First-principles data

Formula  Space group  Functional  Volume [Å³ per atom]
BiDySe4Tl2  P2/m  r²SCAN+rVV10  29.0
Cl6MoRb  Cm  r²SCAN+U+rVV10  29.1